Simulation summary

[DFT (r2SCAN)] triclinic MnAu2Ag6 (P-1, no. 2): magnetic moment per atom = 0.49 μB per atom
[hybrid DFT (HSE06)] tetragonal Mn2Fe5Co(100) surface (I4mm, no. 107), 5.9 Å thick layer: magnetic moment per atom = 3.00 μB per atom
[PBEsol+SOC] orthorhombic GdYSc2O6 (Pmn21, no. 31): magnetic moment per atom = 0.70 μB per atom
[AM05] RhCu4Al5, (110) film, about 9 Å thick ({310} on the underlying cubic axes), with Co for the outermost Cu (remark: doubtful): magnetic moment per atom = 0.00 μB per atom
[DFT (r2SCAN)] Mn2MoWPt2Ni2 (Fmmm) (remark: doubtful): magnetic moment per atom = 0.27 μB per atom
[DFT-PBEsol] cubic TaMn2Ge(110) surface (Fm-3m, no. 225), 10.4 Å thick layer: magnetic moment per atom = 0.46 μB per atom
[DFT-PBEsol] CaNd2Ni4Ga2 (C2/m): magnetic moment per atom = 0.75 μB per atom
[DFT-PBEsol] IrCo5 (P-62m), (10-10) surface, 3.8 Å film: magnetic moment per atom = 1.64 μB per atom
[rMS-RPBEl] cubic TiFeCuAl(110) surface (F-43m, no. 216), 8.3 Å thick layer: magnetic moment per atom = 0.22 μB per atom
[HSEsol] Pd5Sn, (110) film, about 9 Å thick ({111} on the underlying cubic axes), with Ni for the outermost Pd: magnetic moment per atom = 0.43 μB per atom
[hybrid DFT (HSE06)] Rb2NaCrF6 (Fm-3m), (110) surface, 8.9 Å film: magnetic moment per atom = 0.30 μB per atom
[DFT (r2SCAN)] Co6AlAgCu6 (Pm): magnetic moment per atom = 0.78 μB per atom
[DFT (r2SCAN)] hexagonal NiCu3(11-20) surface (P-6m2, no. 187), 6.2 Å thick layer: magnetic moment per atom = 0.14 μB per atom
[hybrid DFT (HSE06)] monoclinic GdTaO4(010) surface (P2/c, no. 13), 16.4 Å thick layer: magnetic moment per atom = 1.17 μB per atom
[HSE12] tetragonal MnIr2Al3(110) surface (P4/mmm, no. 123), 8.3 Å thick layer: magnetic moment per atom = 0.72 μB per atom
[r2SCAN+D3(BJ)] tetragonal OsO2Cl2 (I4/mmm, no. 139): magnetic moment per atom = 0.16 μB per atom
[DFT-PBEsol] NiAlS2 (I-42d): magnetic moment per atom = 0.25 μB per atom
[N12] tetragonal Zr5VRu4(110) surface (P4/mmm, no. 123), 9.1 Å thick layer (remark: doubtful): magnetic moment per atom = 0.02 μB per atom
[DFT-PBEsol] tetragonal Rh4Co5(110) surface (I4/mmm, no. 139), 10.8 Å thick layer: magnetic moment per atom = 1.22 μB per atom
[BEEF-vdW] orthorhombic Fe5As (Cmmm, no. 65): magnetic moment per atom = 1.72 μB per atom
[DFT-PBEsol] orthorhombic FeNi6 (Immm, no. 71): magnetic moment per atom = 0.88 μB per atom
[DFT-PBEsol] tetragonal PrCoGe (P4/nmm, no. 129) (remark: doubtful: the cells may be in different spin or electronic states, so their differences needn't come from the stated change): magnetic moment per atom = 0.78 μB per atom
[DFT (r2SCAN)] cubic Fe2NiGa(110) surface (F-43m, no. 216), 4.0 Å thick layer: magnetic moment per atom = 1.52 μB per atom
[DFT (r2SCAN)] tetragonal Mn2FeAl3(110) surface (P4/mmm, no. 123), 4.0 Å thick layer: magnetic moment per atom = 1.52 μB per atom
[r2SCAN+rVV10] tetragonal CaPdMnGe2(100) surface (I-4m2, no. 119), 8.3 Å thick layer: magnetic moment per atom = 0.73 μB per atom
[DFT (r2SCAN)] tetragonal CrCu8(001) surface (I4/mmm, no. 139), 5.4 Å thick layer: magnetic moment per atom = 0.49 μB per atom
[DFT (r2SCAN)] tetragonal CaCoPdGe2(100) surface (I-4m2, no. 119), 4.1 Å thick layer: magnetic moment per atom = 0.32 μB per atom
[TM] CoPd, (10-10) film, about 9 Å thick ({211} on the underlying cubic axes), with Pt for the outermost Pd: magnetic moment per atom = 1.07 μB per atom
[PBEsol+U] beta1-K2UF6(10-10) surface, 11.3 Å thick layer: magnetic moment per atom = 0.22 μB per atom
[hybrid DFT (HSE06)] AlB2, slab model of the (10-11) surface, thickness of about 10 Å, with substitution of the outermost Al by Mn: magnetic moment per atom = 0.47 μB per atom
[PBEsol+SOC] Ti3In2, slab model of the (10-11) surface, film thickness ~8 Å, {411}-oriented with respect to the parent cubic axes: magnetic moment per atom = 0.25 μB per atom
[DFT (r2SCAN)] Mg4CuO5 (I4/mmm), (110) surface, 4.2 Å film: magnetic moment per atom = 0.10 μB per atom